According to GGA-PBEsol, a (0 1 0)-oriented surface of fergusonite DyNbO4 (5.5 Å thick film) has a work function φ of 5.89 eV.
At the HSE level, a neutral As antisite on the Ga site (site 3 of 5) in AlAs3Ga5Sb3 (P3m1) (periodic cell with 48 atoms) shows a calculated electronic gap between occupied and empty levels of 0.000 eV.
According to r2SCAN+rVV10, Pd4Se2Te3S3 (P1) has a density of states N(E) averaged over approximately E_F ± 0.4 eV of 0.545 states/eV per atom.
According to r2SCAN+SOC, PdRhRu12 (P2/m) (remark: doubtful: it includes the strain energy of another functional's geometry) has a ΔE_f of 0.12 eV/atom.
At the r2SCAN+D3(BJ)-ATM level, a (1 0 0)-oriented surface of Cu8Si (I4/mmm) (15.0 Å thick film) shows a surface energy of 1.99 J/m².
According to SevenNet-l3i5 (machine-learned potential), a neutral Al antisite on the Ni site in Al2Ni2Zn (P4/mbm) (vs. pure elements, 30 atoms/cell) has a defect formation energy of 1.37 eV.
According to MACE-MPA-0 (machine-learned potential), Co2PdTi2 (P4/mbm) has a ΔE_f of -0.42 eV/atom.
According to rVV10, a neutral O vacancy (site 4 of 4) in CaSb2O4 (C2/m) (28-atom cell) has a calculated electronic gap between occupied and empty levels of 0.626 eV.
At the GGA-PBEsol level, a thin film exposing the (110) face of CuPd2V (approximately 8 Å thick, with Li on the outermost Cu sites) shows a mean distance to the closest neighbouring atom of 2.486 angstrom, a distance between the outermost atomic planes of 6.425 angstrom and a nearest-neighbour distance from a substitution site to the rest of the slab of 2.653 angstrom.
At the vdW-DF3-opt2 level, AlTi8 (I4/mmm) (remark: doubtful: it includes the strain energy of another functional's geometry) shows a ΔE_f of -0.09 eV/atom.
According to GGA-PBEsol, Al3Co2Ti (P4/mmm) has a density of states N(E) averaged over approximately E_F ± 0.4 eV of 0.609 states/eV per atom.
At the r2SCAN+rVV10 level, a Mg-for-Co substitution in Heusler Co2GaMn (Fm-3m) (substituted fraction x = 1/16) shows a substitution energy E_sub of 0.90 eV.
According to HSE, a (1 0 1)-oriented surface of AgCu4 (P4/nmm) (10.7 Å thick film) has a density of states N(E) averaged over approximately E_F ± 0.2 eV of 0.236 states/eV per atom.
At the HSEsol level, a neutral Nb monovacancy in Mo6NbW (P4/mmm) (periodic cell with 32 atoms) shows a density of states N(E) averaged over approximately E_F ± 0.4 eV of 0.475 states/eV per atom.
Experimentally, undoped Li2MnSnSe4 (orthorhombic) has a band gap of 2.03 eV. At the HSE level, a neutral Sn vacancy in Li2MnSnSe4 (I-4) (32-atom cell) shows a calculated largest energy gap near the Fermi level of 0.822 eV, a calculated electronic gap between occupied and empty levels of 0.470 eV, a total spin moment per cell of 0.000 μ_B and a max. atomic spin moment m_s of 4.348 μ_B.
According to r²SCAN, an Al-for-Cd substitution (site 4 of 5) in Cd7HgS7Se (Cm) (substituted fraction x = 1/14) has a substitution energy E_sub of -0.06 eV.
At the GGA-PBEsol level, Sn substituting for As in Si3As4 (P-43m) (1 in 16) shows a substitution energy E_sub of 0.87 eV.
According to r²SCAN, Ca2Cu3Ge (P63/mmc) has a ΔE_f of -0.28 eV/atom.
At the HSE level, AlGaMn (Amm2) shows a calculated energy gap of 0.00 eV.
At the r²SCAN level, a neutral Si monovacancy (site 3 of 4) in C3Si7 (I-4m2) (50-atom supercell, C-rich conditions) shows a defect formation energy of -2.96 eV.
At the GGA-PBEsol level, Al6Cu3Ni2Pt (I4mm) shows a density of states N(E) averaged over approximately E_F ± 0.4 eV of 0.270 states/eV per atom, a Voigt–Reuss–Hill shear modulus of 61.03 GPa, a VRH Young's modulus of 162.0 GPa, an elastic stiffness constant C11 of 264.8 GPa, an elastic stiffness constant C12 of 59.92 GPa and an elastic stiffness constant C13 of 141.1 GPa.
According to TASK, a (1 0 0)-oriented surface of Al6As5P (C2) (17.9 Å thick film) has a VBM depth below vacuum of 5.81 eV.
According to GGA-PBEsol, a (1 0 0)-oriented surface of CuFePt (Imm2) (4.0 Å thick film) (remark: doubtful: the result may have an error that comes from the set-up or the analysis) has a max. atomic spin moment m_s of 3.083 μ_B.
According to DFT-LDA, a neutral Al monovacancy in AlCuSe2 (P42/m) (vs. pure elements, 32 atoms/cell) (remark: doubtful: it includes the strain energy of another functional's geometry) has a defect formation energy of 2.75 eV.
According to GGA-PBEsol, a (1 1 0)-oriented surface of Au3Hf2Pd (P4mm) (4.9 Å thick film) has a density of states N(E) averaged over approximately E_F ± 0.2 eV of 0.662 states/eV per atom.
According to vdW-DF3-opt1, the (110) surface of ScRuIn (I4mm) (11.8 Å film) has a work function φ of 4.32 eV.
Experiment gives undoped AgAlO2 (β, cristobalite type) a band gap of 2.83 eV. According to HSE, a Pt-for-Al substitution in 2H-AgAlO2 (dopant: Pt, 12.5%) has a calculated largest energy gap near the Fermi level of 2.187 eV and a calculated electronic gap between occupied and empty levels of 0.000 eV.
According to WC, Al4PAs3 (P3m1) has an effective mass of electrons of 0.35 m₀.
At the HSE level, FeIr3 (Pm-3m) shows a density of states N(E) averaged over approximately E_F ± 0.4 eV of 0.605 states/eV per atom, a degree of spin polarisation around E_F of 17.81 % and a max. atomic spin moment m_s of 3.532 μ_B.
At the optPBE-vdW level, In3Pd12Sb (P4/mmm) shows a density of states N(E) averaged over approximately E_F ± 0.4 eV of 0.638 states/eV per atom.
According to r2SCAN+D3(BJ), Bi3SbSe4Cl4 (Cm) has a static dielectric constant κ of 27.3.
According to GW (G₀W₀@r2SCAN), BaCd2Cs2Se4 (C2/m) has a calculated largest energy gap near the Fermi level of 2.678 eV and a calculated electronic gap between occupied and empty levels of 2.678 eV.